{"compound": "BaCa6O(AsO4)4", "space_group": "R-3m, rhombohedral", "method": "r²SCAN", "bulk modulus [GPa]": 92}
{"compound": "CaHg4F12", "space_group": "I4/mmm, tetragonal", "method": "r²SCAN", "states at Fermi level with spin-orbit coupling [per eV per atom]": 0.31}